DFT results

orthorhombic RuAgSn₄ (space group Fmmm), point defect Ruᵢ⁰, pure-element reservoirs, 24-atom supercell; PET-OMAD-S (machine-learned potential); energy of formation: 0.85 eV
orthorhombic Sr₂CaMoN₄ (space group Pmn2₁), point defect Srᵢ⁰, pure-element reservoirs, 32-atom supercell; r²SCAN+D3(BJ)-ATM; energy of formation: 2.07 eV
tetragonal Mo₃Si₄ (space group I4/mmm), point defect Vac(Si)⁰ (10-fold site), molybdenum-rich, 35 atoms/cell; PET-OMat-S (machine-learned potential); energy of formation: 1.90 eV
ScRh4Ga3 (space group R-3m), neutral Ga vacancy (14-fold site), 32-atom cell, from the pure elements; PET-MAD-S 1.6 (machine-learned potential); energy of formation: 2.14 eV
tetragonal Rh₂PdZn₉ (space group P4/mmm), point defect Vac(Pd)⁰, pure-element reservoirs, 48-atom supercell; PBEsol; energy of formation: 1.39 eV
hexagonal Fe₃GaSi₂ (space group P6/mmm), point defect Cᵢ⁰, pure-element reservoirs, 36-atom supercell; MACE-MPA-0 (machine-learned potential); energy of formation: 1.62 eV
SnHf2MoS8 (space group C2/m), neutral S vacancy (next to 2 Hf and 1 Mo), 24-atom cell, from the pure elements; HSE06 (remark: doubtful: it includes the strain energy of another functional's geometry); energy of formation: 1.55 eV
half-Heusler MgCuSb (space group F-43m), neutral Sb interstitial, 24-atom cell, from the pure elements; PBEsol (remark: doubtful: a label or description may not fit the structure that was computed); energy of formation: 3.96 eV
Hf3Au2CuAl3 (space group P31m), neutral Al vacancy, 27-atom cell, from the pure elements; MACE-MPA-0 (machine-learned potential); energy of formation: 2.18 eV
PtNi3O6 (space group R3), neutral O vacancy (site 2 of 2), 40-atom cell, from the pure elements; r²SCAN+rVV10 (remark: doubtful: it includes the strain energy of another functional's geometry); energy of formation: 2.92 eV
monoclinic Rb₂Zn₂OS₂ (space group C2/m), point defect Vac(Rb)⁰, pure-element reservoirs, 28-atom supercell; GAM (remark: doubtful: it includes the strain energy of another functional's geometry); energy of formation: 2.75 eV
rhombohedral V₂WTa₂C₅ (space group R3m), point defect W(Ta)⁰ (site 1 of 2), pure-element reservoirs, 40-atom supercell; r²SCAN+rVV10 (remark: doubtful: the cells may differ in a second way, such as a distortion that only some of them made, so their differences needn't come from the stated change); energy of formation: 1.65 eV
tetragonal MnSn₄Te₅ (space group I4), point defect Vac(Te)⁰ (next to 2 Mn and 4 Sn), pure-element reservoirs, 30-atom supercell; PBEsol (remark: not the ground state); energy of formation: 2.08 eV
rhombohedral Ti₃Ta₂Al₂C₃ (space group R3m), point defect Vac(Ti)⁰ (site 2 of 3), pure-element reservoirs, 40-atom supercell; SOGGA (remark: doubtful: it includes the strain energy of another functional's geometry); energy of formation: 5.27 eV
monoclinic MgCd₂Hg₂Te₅ (space group Cm), point defect Vac(Hg)⁰ (site 1 of 2), pure-element reservoirs, 30-atom supercell; OFR2 (remark: doubtful: it includes the strain energy of another functional's geometry); energy of formation: 2.08 eV
tetragonal HfPtNiZn (space group I4̄m2), point defect Ni(Pt)⁰, pure-element reservoirs, 32-atom supercell; PET-OMat-S (machine-learned potential); energy of formation: 1.19 eV